First-principles data

* trigonal FLi2N2Ta (space group P-3m1, trigonal), element: N, hole: whole: r2SCAN distance of the first peak above the first inflection 0.8 eV
* Gd3AlO (space group Pm-3m): r2SCAN distance of the first peak above the first inflection 0.6 eV
* monoclinic Cu2F2H3KO8P2 (space group C2/m, monoclinic): r2SCAN distance of the first peak above the first inflection 0.4 eV